First-principles data

tetragonal Y5AgCu2 (No. 140), neutral yttrium vacancy (12-fold site), 32-atom supercell, referenced to the pure elements by TM (remark: doubtful: it includes the strain energy of another functional's geometry) => ΔE_f 2.2 eV
tetragonal MgNi2Al(110) slab (No. 123), 8.1 Å thick by DFT (PBEsol) => surface formation energy 1.6 J/m2
orthorhombic La5Ir2Sb (No. 69), neutral lanthanum vacancy (3-fold site), 32-atom supercell, referenced to the pure elements by OFR2 (remark: doubtful: it includes the strain energy of another functional's geometry) => ΔE_f 1.9 eV
monoclinic PdPtNi3 (No. 6) by HSE06 hybrid DFT (remark: doubtful: the cells may be in different spin or electronic states, so their differences needn't come from the stated change) => density of states within about 0.4 eV of the Fermi energy 0.305 states/eV per atom, spin polarisation in the vicinity of the Fermi level -22.55 %, largest single-site spin moment (m_max) 1.318 Bohr magnetons